Computed values

SOGGA11 run on tetragonal Ga2AlNAs2 (I-4m2), at p = 10 GPa finished: atomic volume = 16.9 A^3/atom
HSE run on trigonal KGeO6I (P312), uniaxial strain ∥ [1-100]: -1.2% finished: atomic volume = 14.7 A^3/atom
r2SCAN+D4 run on rhombohedral Cd2Hg2ZnS5 (R3m), +0.75% (0001) biaxial strain finished: atomic volume = 24.4 A^3/atom
PBEsol+D3(BJ) run on orthorhombic InSbS3 (Cmc2_1), uniaxial strain ∥ [010]: -2.4% finished: atomic volume = 21.8 A^3/atom